Compound & Method & Remark & hop frequency per pathway in the second easiest direction at 25 °C [s⁻¹] & hop frequency per pathway in the second easiest direction at 100 °C [s⁻¹] & hop frequency per pathway in the second easiest direction at 250 °C [s⁻¹] & hop frequency per pathway in the second easiest direction at 400 °C [s⁻¹] \\
\hline
isolated Ni adatom on strained Cu(110) (in-plane ε_xx = ε_yy = −3%) & transition-state theory on r²SCAN+rVV10 & not checked against measurements & 3.9e-11 & 1.7e-06 & 0.35 & 310 \\
Mn adatom on Rh(110) & transition-state theory on r²SCAN+rVV10 with PBEsol's prefactor & this method missed its lab check on barriers; the slab's magnetism may be an artefact & 2.9e-09 & 4.9e-05 & 3.2 & 1500 \\